DFT results

PBEsol gives ordered Ga$_{2}$S$_{2}$Te$_{0.75}$Se$_{0.25}$ (Pmm2) a mixing energy relative to Ga$_{2}$S$_{2}$Te and Ga$_{2}$S$_{2}$Se in the I41md structure of 1.492 meV per atom.